Ni3Sn-type Ti3In
functional: SCAN
density of states within about 0.4 eV of the Fermi level: 1.178 states/eV per atom